## Zn₂SnO₄ (P₄₁₂₂) with Ti replacing 25% of the Sn atoms, i.e. 3.1×10²¹ Ti atoms per cm³, neutral dopants on a regular lattice, r2SCAN cell of the dopant-free crystal, SOC off
TASK on r2SCAN geometries results
remark: not checked against measurements
second Ti d level from the bottom in the conduction band, centroid E − E_VBM: 6.10 eV
bottom of the second-lowest Ti d level in the conduction band above the valence band edge: 5.42 eV
E_top(second-lowest Ti d level, in CB) − E_VBM: 6.64 eV
second-lowest CB Ti d level occupation: 0.0 %
on-site Ti contribution to the second-lowest Ti d state in the conduction band: 55 %